P substituting for S (site 1 of 3) in wurtzite-stannite Cu2ZnGeS4 in Pmn21 (1 in 16) was studied in PBEsol, where its substitutional energy equals 1.18 eV.
half-Heusler TiIrAs was studied in PBEsol (remark: doubtful), where its effective mass of electrons equals 0.25 m_0.
Within r2SCAN, a Ge_Al center (next to 1 N) in In6Al2N5P3 in P1 (1 in 4) is found to have an a of 3.707 Å, a b-axis lattice constant of 7.091 Å, a lattice constant c of 11.34 Å, an avg. dopant–NN distance of 1.916 Å and a relative change in mean atomic volume of 0.735 %.
Within SevenNet-l3i5 (machine-learned potential), Ti4AuAsN2 in P-6m2 is found to have a bulk elastic modulus of 141 GPa.
Within HSE06, La2Ni2Ag (101) in P4/mbm (6.8 Å film) is found to have an electron work function of 2.68 eV.
Within HSE06, Pt8Al (100) in I4/mmm (16.5 Å film) is found to have a calculated band gap Eg of 0.00 eV.
CuSn2 (100) in Pnma (5.3 Å film) was studied in HSEsol, where its calculated band gap Eg equals 0.00 eV.
I substituting for Br (next to 3 Mn) in a sheet of PbMn2Br6 (1 in 18) was studied in PBEsol, where its calculated widest gap in the density of states around EF equals 1.570 eV and its calculated gap between the highest occupied and lowest unoccupied levels equals 1.570 eV.
Within HSE06, CaLaAsSe (11-20) in R3m (8.6 Å film) is found to have a surface energy σ of 0.95 J/m2.
Within HSE06, Sc3HfC2S2 (11-20) in P3m1 (6.8 Å film) is found to have a calculated band gap Eg of 0.00 eV.
PrPd2Si2 in I4/mmm was studied in PBEsol+DMFT (remark: not the ground state), where its largest paramagnetic-state d-shell local moment at long times equals 0.000 Bohr magnetons and its maximum short-time (τ = 0) d-shell moment equals 0.759 Bohr magnetons.
A neutral V_Pd center (site 5 of 5) in YTi3Pd12 in P4/mmm (32-atom cell) was studied in TM, where its density of electronic states g(E) within roughly 0.4 eV on either side of the Fermi level equals 0.276 states/eV per atom.